C5H5N3Te [P-1] / r2SCAN+D3(BJ) / atomic volume: 12.1 Å³ per atom